{"formula": "LiTi3S6", "sg": "P-3m1", "case": "neutral Li-on-Ti antisite (site 2 of 2), 30-atom cell", "xc": "AM05", "density of states N(E) averaged over approximately EF ± 0.4 eV [states/eV per atom]": 0.311}
{"formula": "ThCu2Si2", "sg": "No. 139", "case": "Cu_i^{×} center, 25-atom cell", "xc": "r²SCAN+D3(BJ)", "density of states N(E) averaged over approximately EF ± 0.4 eV [states/eV per atom]": 0.285}
{"formula": "RuCuAg", "sg": "No. 107", "case": "C_i^{×} center, 27-atom cell", "xc": "GGA-PBEsol", "density of states N(E) averaged over approximately EF ± 0.4 eV [states/eV per atom]": 0.786}
{"formula": "ZrWAl6", "sg": "C2/m", "case": "under +1% of biaxial strain in the (001) plane ({101} on the underlying tetragonal axes)", "xc": "GGA-PBEsol", "density of states N(E) averaged over approximately EF ± 0.4 eV [states/eV per atom]": 0.330}
{"formula": "PdZnAl4", "sg": "No. 23", "case": "In_Zn center, under -1.2% of biaxial strain in the (100) plane, 1 in 4", "xc": "GGA-PBE", "density of states N(E) averaged over approximately EF ± 0.4 eV [states/eV per atom]": 0.341}
{"formula": "BaIr2P2", "sg": "No. 139", "case": "Ir_P^{×} center, 25-atom cell", "xc": "r²SCAN", "density of states N(E) averaged over approximately EF ± 0.4 eV [states/eV per atom]": 0.301}
{"formula": "MnNiP", "sg": "No. 189", "xc": "GGA-PBE", "density of states N(E) averaged over approximately EF ± 0.4 eV [states/eV per atom]": 0.609, "spin polarization ratio near the Fermi energy [%]": -49.38, "largest local magnetic moment (spin contribution) [μ_B]": 2.196}
{"formula": "Zr4CN", "sg": "No. 65", "case": "N_C^{×} center, 24-atom cell", "xc": "GGA-PBE", "density of states N(E) averaged over approximately EF ± 0.4 eV [states/eV per atom]": 0.568}
{"formula": "rhombohedral elemental antimony", "case": "Si_Sb center, 1 in 32", "xc": "GGA-PBEsol", "density of states N(E) averaged over approximately EF ± 0.4 eV [states/eV per atom]": 0.278}
{"formula": "NbWS3Se", "sg": "No. 156", "case": "W_Se^{×} center, 24-atom cell", "xc": "rev-vdW-DF2", "density of states N(E) averaged over approximately EF ± 0.4 eV [states/eV per atom]": 0.467}
{"formula": "ScHfFe4", "sg": "No. 216", "xc": "GGA-PBEsol", "density of states N(E) averaged over approximately EF ± 0.4 eV [states/eV per atom]": 0.841, "spin polarization ratio near the Fermi energy [%]": 2.26, "largest local magnetic moment (spin contribution) [μ_B]": 1.667}
{"formula": "BaSrRu2O6", "sg": "No. 44", "xc": "revPBE", "density of states N(E) averaged over approximately EF ± 0.4 eV [states/eV per atom]": 0.483, "spin polarization ratio near the Fermi energy [%]": -25.33, "largest local magnetic moment (spin contribution) [μ_B]": 1.300}
{"formula": "TiAl2", "sg": "No. 65", "case": "O_i^{×} center, 36-atom cell", "xc": "GGA-PBE", "density of states N(E) averaged over approximately EF ± 0.4 eV [states/eV per atom]": 0.479}
{"formula": "fluorite-type AuGa2", "case": "Ga_Au^{×} center, 24-atom cell", "xc": "GGA-PBEsol", "remark": "doubtful", "density of states N(E) averaged over approximately EF ± 0.4 eV [states/eV per atom]": 0.316}
{"formula": "W3Mo5", "sg": "No. 47", "xc": "GGA-PBE", "density of states N(E) averaged over approximately EF ± 0.4 eV [states/eV per atom]": 0.584}
{"formula": "CaAl2Si2", "sg": "P-3m1", "xc": "PW91", "density of states N(E) averaged over approximately EF ± 0.4 eV [states/eV per atom]": 0.142}
{"formula": "Fe", "sg": "I4/mmm", "xc": "GGA-PBE", "density of states N(E) averaged over approximately EF ± 0.4 eV [states/eV per atom]": 1.272, "largest local magnetic moment (spin contribution) [μ_B]": 1.585, "experimental value": "Fe (γ (fcc)): ordered moment = 0.7 μB (for Fe, precipitates in fcc copper, 1.5-4.6 K, neutron diffraction)"}
{"formula": "Sn2Pb3Ge5", "sg": "No. 5", "xc": "GGA-PBEsol", "density of states N(E) averaged over approximately EF ± 0.4 eV [states/eV per atom]": 0.138}
{"formula": "Si3CGe2", "sg": "No. 119", "xc": "GGA-PBE", "density of states N(E) averaged over approximately EF ± 0.4 eV [states/eV per atom]": 0.065}
{"formula": "B2 NiGa", "sg": "No. 221", "case": "Cu_Ni center, 1 in 16", "xc": "revPBE", "density of states N(E) averaged over approximately EF ± 0.4 eV [states/eV per atom]": 0.447}
{"formula": "Sn2Si4C3Ge3", "sg": "No. 25", "xc": "r²SCAN+rVV10", "density of states N(E) averaged over approximately EF ± 0.4 eV [states/eV per atom]": 0.046}
{"formula": "LaBiFe2O6", "sg": "No. 146", "xc": "vdW-DF-cx", "density of states N(E) averaged over approximately EF ± 0.4 eV [states/eV per atom]": 0.441, "spin polarization ratio near the Fermi energy [%]": -89.16, "largest local magnetic moment (spin contribution) [μ_B]": 3.477}
{"formula": "NiCu9", "sg": "P-6m2", "xc": "WC", "density of states N(E) averaged over approximately EF ± 0.4 eV [states/eV per atom]": 0.458, "largest local magnetic moment (spin contribution) [μ_B]": 0.012}
{"formula": "LiPt6Cd", "sg": "No. 123", "case": "Ag_Cd center, 1 in 4", "xc": "r²SCAN", "density of states N(E) averaged over approximately EF ± 0.4 eV [states/eV per atom]": 0.657}
{"formula": "W2Co2BAs", "sg": "No. 31", "xc": "GGA-PBEsol", "density of states N(E) averaged over approximately EF ± 0.4 eV [states/eV per atom]": 0.666}
{"formula": "IrO2", "sg": "Pa-3", "case": "Al substituting for Ir, 25% Al", "xc": "LDA", "density of states N(E) averaged over approximately EF ± 0.4 eV [states/eV per atom]": 0.539}
{"formula": "TaNbVN3", "sg": "No. 38", "xc": "GGA-PBE", "density of states N(E) averaged over approximately EF ± 0.4 eV [states/eV per atom]": 0.161}
{"formula": "Fe2CoNi2", "sg": "No. 107", "xc": "GGA-PBEsol", "remark": "doubtful", "density of states N(E) averaged over approximately EF ± 0.4 eV [states/eV per atom]": 1.135, "spin polarization ratio near the Fermi energy [%]": -36.24}
{"formula": "AlB2-type tantalum diboride", "xc": "WC", "density of states N(E) averaged over approximately EF ± 0.4 eV [states/eV per atom]": 0.316}
{"formula": "A15 Nb3Si", "sg": "Pm-3n", "xc": "GGA-PBE", "remark": "doubtful", "density of states N(E) averaged over approximately EF ± 0.4 eV [states/eV per atom]": 1.028}
{"formula": "PtTe2", "sg": "P-3m1", "case": "I substituting for Te, 1 in 18", "xc": "LDA", "density of states N(E) averaged over approximately EF ± 0.4 eV [states/eV per atom]": 0.401}
{"formula": "B1 indium(III) nitride", "case": "V_N^{×} center, 32-atom cell", "xc": "revPBE", "remark": "doubtful", "density of states N(E) averaged over approximately EF ± 0.4 eV [states/eV per atom]": 0.092}